formula, space group, case, method, result
Rb2MgMnF6, No. 225, spins ferromagnetic, HSE, calculated band gap 5.94 eV
Ta4Ge3P, No. 166, -, PET-MAD-S 1.6 (machine-learned potential), bulk modulus 146 GPa